First-principles data

formula  system  method  remark  initial-state O 1s binding energy relative to the average for oxygen in the defect-free film [eV]  O 1s binding energy shift in the initial-state approximation, relative to the same atom without the defect [eV]
amorphous InGaZnO4 with a low mass density of 4.75 g cm⁻³  O atom (bonded to 1 In, 1 Ga and 2 Zn; 3.30 Å from the defect) at an O vacancy (charge +2; the missing O was bonded to 1 In and 2 Ga; nearest metals In at 2.5 Å, Ga at 2.6 Å, Ga at 2.8 Å, Zn at 3.3 Å and Zn at 3.3 Å)  r2SCAN  not checked against measurements; a learned potential made the glass; without the cell's charged background, about 0.2 eV higher per unit of positive charge; with the core hole its sign may differ  0.73  0.14